Calculated properties

## TiSiO4 (P-6m2)
SevenNet-0+D3(BJ) (machine-learned potential) results
lowest optical phonon frequency at Γ (imaginary shown as negative): -57.08 1/cm

## Sc3TaO7 (C222_1)
MACE-MPA-0 (machine-learned potential) results
lowest optical phonon frequency at Γ (imaginary shown as negative): -86.99 1/cm

## WMoSe4, two-dimensional (2D) nanosheet
DFT-PBEsol results
lowest optical phonon frequency at Γ (imaginary shown as negative): 100.8 1/cm

## PbSe (Cmcm), +1.2% uniaxial strain along [100]
GFN1-xTB (tight binding) results
remark: doubtful: it relaxed to a cell whose proportions differ from the given one's by over 8%
lowest optical phonon frequency at Γ (imaginary shown as negative): 30.21 1/cm

## Co2P (Fm-3m), on the lattice of Ir2P
DFT-PBE results
lowest optical phonon frequency at Γ (imaginary shown as negative): 175.1 1/cm

## InN
DFT-r2SCAN results
lowest optical phonon frequency at Γ (imaginary shown as negative): 87.05 1/cm

## Sn3SeTe2 (P-3m1), -2.25% biaxial strain in the (0001) plane, other dimensions held
DFT-PBEsol results
lowest optical phonon frequency at Γ (imaginary shown as negative): 55.82 1/cm

## WC-type MoC
DFT-PBE results
lowest optical phonon frequency at Γ (imaginary shown as negative): 523.6 1/cm

## Cu2KSe2 (I4/mmm)
PET-OMat-S (machine-learned potential) results
lowest optical phonon frequency at Γ (imaginary shown as negative): 58.28 1/cm

## ThRh2 (P6_3/mmc), at 1.5 GPa
PET-OMat-S (machine-learned potential) results
lowest optical phonon frequency at Γ (imaginary shown as negative): 65.82 1/cm

## ZnSiN2 (P3m1), +1.6% uniaxial strain along [1-100]
PET-OMAD-S (machine-learned potential) results
lowest optical phonon frequency at Γ (imaginary shown as negative): 153.4 1/cm

## CaAl2 (I4/mmm), on the lattice of CaCd2
DFT-PBEsol results
lowest optical phonon frequency at Γ (imaginary shown as negative): 137.1 1/cm

## MgCu2HfO4 (P-6m2)
PET-OMat-S (machine-learned potential) results
lowest optical phonon frequency at Γ (imaginary shown as negative): 30.12 1/cm

## Fe2CoNi (Pmma)
MEAM (force field) results
lowest optical phonon frequency at Γ (imaginary shown as negative): -36.51 1/cm

## Al3P2As (Imm2)
DFT-PBEsol results
lowest optical phonon frequency at Γ (imaginary shown as negative): 106.2 1/cm
average high-frequency dielectric constant: 8.696
directionally averaged long-wavelength refractive index: 2.949

## Zn2SSe (P-4m2)
DFT-PBE results
lowest optical phonon frequency at Γ (imaginary shown as negative): 69.58 1/cm

## Sc2Sb2S3Te3 (C2/m)
PBE+D3(BJ) results
lowest optical phonon frequency at Γ (imaginary shown as negative): 54.25 1/cm

## ScTaO4 (Pnc2)
DFT-r2SCAN results
lowest optical phonon frequency at Γ (imaginary shown as negative): 137.6 1/cm

## SnPtS3Se (P3m1), -2.4% biaxial strain in the (0001) plane, other dimensions held
PBE+D3(BJ) results
lowest optical phonon frequency at Γ (imaginary shown as negative): 30.50 1/cm

## Ga8P5As3 (Pm)
GFN1-xTB (tight binding) results
lowest optical phonon frequency at Γ (imaginary shown as negative): 49.74 1/cm

## BaZrO3 (I4/mcm), -0.5% uniaxial strain along [001]
SevenNet-0 (machine-learned potential) results
lowest optical phonon frequency at Γ (imaginary shown as negative): -27.99 1/cm

## CdI2-type SnSe2, +3% shear strain between [1-100] and [11-20]
PBE+D3 results
lowest optical phonon frequency at Γ (imaginary shown as negative): 118.1 1/cm

## In4P3As (I-42m)
DFT-PBEsol results
lowest optical phonon frequency at Γ (imaginary shown as negative): 58.58 1/cm

## LaOBiTe2 (P4/nmm)
PBE+D3(BJ) results
lowest optical phonon frequency at Γ (imaginary shown as negative): 20.54 1/cm

## LiAgF2 (R-3m), -2% uniaxial strain along [1-100]
DFT-PBE results
lowest optical phonon frequency at Γ (imaginary shown as negative): 87.47 1/cm
average high-frequency dielectric constant: 3.865
directionally averaged long-wavelength refractive index: 1.966

## Hg3Zn2CdS3Se3 (P31m)
PET-OMAD-S (machine-learned potential) results
lowest optical phonon frequency at Γ (imaginary shown as negative): 31.55 1/cm

## HfSSe (P2/m), +2.25% biaxial strain in the (100) plane
PBE+D3(BJ) results
lowest optical phonon frequency at Γ (imaginary shown as negative): 55.35 1/cm

## SnPb3SSe2Te (Pmm2)
PET-OMat-S (machine-learned potential) results
lowest optical phonon frequency at Γ (imaginary shown as negative): -61.82 1/cm

## GaY2BN4 (P3m1)
PET-OMAD-S (machine-learned potential) results
lowest optical phonon frequency at Γ (imaginary shown as negative): -312.4 1/cm

## Al2NP (P-6m2)
vdW-DF-cx results
lowest optical phonon frequency at Γ (imaginary shown as negative): -281.6 1/cm

## Au2O3Cl (R-3m)
SevenNet-0 (machine-learned potential) results
lowest optical phonon frequency at Γ (imaginary shown as negative): 49.18 1/cm

## ThP2C (R-3m)
DFT-r2SCAN results
lowest optical phonon frequency at Γ (imaginary shown as negative): -305.3 1/cm